Computed values

crystal; system; method; remark; result
amorphous-phase InGaZnO4; "Zn atom (neighbours O at 1.99, 2.01, 2.08 and 2.08 Å; nearest metal Ga at 2.86 Å; 2.27 Å from the defect) at an O vacancy (charge +2; the missing O was bonded to 1 Ga and 2 Zn; nearest metals Zn at 2.3 Å, Zn at 3.0 Å, Ga at 3.4 Å, Zn at 3.5 Å and Ga at 3.6 Å)"; LAK ΔSCF on r2SCAN geometries; "not checked against measurements; a learned potential made the glass; includes a lasting rearrangement of the glass; without the cell's charged background, about 0.2 eV higher per unit of positive charge"; core-level Zn 2p binding-energy shift (relative to its element's mean in the defect-free film) 0.99 eV
a-Al2O3 (7.2 OH/nm²); "reaction O-H* + MoO2Cl2 → O-MoO2Cl* + HCl at a full inhibitor layer of 1-octanethiol (bound by OctSH + OH* → C8H17S* + H2O; 4.5 per nm²), less one molecule per cell,, at a gas pressure of 10 Pa, in a 1.11 nm² simulation cell"; transition-state theory on HSE06-D3(BJ)//r2SCAN+rVV10; "not checked against measurements; one patch of a glass that a learned potential made; the slab has a lower form; with estimated vibrations"; log10 of the rate constant of the reaction from the adsorbed state in s⁻¹ (400 °C) 4.7